Calculated properties

| Formula | Symmetry | Functional | Shear modulus [GPa] | Young's modulus [GPa] |
|---|---|---|---|---|
| V4TcAs4 | I4/m | r²SCAN | 83 | 205 |